[r2SCAN meta-GGA] copper interstitial close to the amorphous Al2O3/amorphous InGaZnO4 interface, 1.2 Å into the amorphous InGaZnO4 from interface 1, bonded to 4 O at charge +3, bonded to 3 O at charge +1, Fermi level at the VBM of amorphous InGaZnO4, against fcc Cu (remark: one site in one model; not converged with the cell's size; not checked against measurements): formation energy (charge +3) = -1.82 eV
[HISS] In-on-Hf substitutional defect near the amorphous HfO2/amorphous InGa3Zn2O8 heterointerface, 5.7 Å into the amorphous HfO2 from interface 2, at a site bonded to 7 O, Fermi level at the VBM of amorphous InGa3Zn2O8, against tetragonal In and hcp Hf (remark: one site in one model; a hybrid's energy for a metal is a doubtful reference; not checked against measurements): formation energy (charge 0) = 8.54 eV
[HSE06 hybrid DFT] Zr_Si substitutional defect near the interface of Hf0.5Zr0.5O2(100) in its orthorhombic phase on amorphous SiO2, 1.1 Å into the amorphous SiO2 from interface 1, at a site bonded to 4 O, Fermi level at the VBM of orthorhombic Hf0.5Zr0.5O2, against hcp Zr and Si (remark: one site in one model; a hybrid's energy for a metal is a doubtful reference; not checked against measurements): formation energy (charge +2) = -3.76 eV, formation energy (charge +1) = -1.88 eV, formation energy (charge 0) = -1.16 eV, formation energy (charge -1) = 4.45 eV
[r2SCAN+rVV10//rev-vdW-DF2] Ni(CH2CHCH2) adsorbed on Al-terminated NiAl(100) (remark: the same calculation in rev-vdW-DF2 missed its lab check): formation energy (against Ni(s), CH4(g) and H2(g)) = 1.38 eV
[rev-vdW-DF2] Ta((CH3)3CN)(N(CH3)2) adsorbed on Al-terminated Al3Ta(110) precovered with 17.2 Al per nm², 1.4 nm² cell (remark: this method missed its lab check on clean surfaces; the surface itself rearranges): formation energy (against Ta(s), CH4(g), NH3(g) and H2(g)) = 3.60 eV, change in adsorption energy from the clean surface (positive if weaker) = 0.64 eV
[r2SCAN+rVV10//rev-vdW-DF2] COOH adsorbed on Rh(111) precovered with 2.5 Me-amd per nm², 1.57 nm² cell, Me-amd: N,N'-dimethylacetamidinate (remark: the same calculation in rev-vdW-DF2 missed its lab check on clean surfaces; the slab's lower magnetic state isn't used): formation energy (against H2O(g), CH4(g) and H2(g)) = 0.89 eV
[rev-vdW-DF2] Al(CH3)3Cl at Al-terminated ZrAl3(110) (D0₂₃ phase) (remark: this method missed its lab check): formation energy (against Al(s), CH4(g), HCl(g) and H2(g)) = -0.35 eV
[HSE06 hybrid DFT] O_i near the interfaces of HfO2 with a SiO2 interlayer on Si(110), 1.6 Å into the amorphous HfO2 from interface 3, the second interface of SiO2 with HfO2, bonded to 2 Hf + 1 O at charge 0, bonded to 3 Hf at charge -2, Fermi level at the VBM of Si, against O2 molecules (remark: one site in one model; its depth differs with its charge; not checked against measurements): formation energy (charge -1) = 1.26 eV
[r2SCAN meta-GGA] interstitial H near the interface of orthorhombic HfO2(100) on amorphous SiO2, 1.5 Å into the amorphous SiO2 from interface 2, bonded to 1 O at charge +1, bonded to 1 Hf + 1 Si at charge -1, Fermi level at the VBM of orthorhombic HfO2, against H2 molecules (remark: one site in one model; the H stays a proton, with its electrons on the stack's own atoms; not checked against measurements): formation energy (charge 0) = 1.89 eV
[r2SCAN meta-GGA] V_Si near the SiO2/4H-SiC(1-100) interface, 1.0 Å into the 4H-SiC from interface 1, at a site bonded to 3 C + 1 O, Fermi level at the VBM of 4H-SiC, against Si (remark: one site in one model; the defect moves or rebonds away from this site; includes a wider rearrangement of the stack; not converged with the cell's size; not checked against measurements): formation energy (charge +3) = 3.98 eV
[r2SCAN meta-GGA] interstitial H near the interface of Si3N4 on the polar faces of Al0.25Ga0.75N, 0.1 Å into the amorphous Si3N4 from interface 2, the N face, (000-1), of Al0.25Ga0.75N against Si3N4, bonded to 1 N at charge +1, bonded to 1 Si at charge -1, Fermi level at the VBM of Al0.25Ga0.75N, against H2 molecules (remark: one site in one model; not checked against measurements): formation energy (charge +1) = -2.95 eV
[optB88-vdW//rev-vdW-DF2] cyclo[CH(SiI)CHCHCHCH] adsorbed on Ni/Si-terminated NiSi(010) (axes b < a < c) (remark: the same calculation in rev-vdW-DF2 missed its lab check): formation energy (against HI(g), SiH4(g), CH4(g) and H2(g)) = 2.63 eV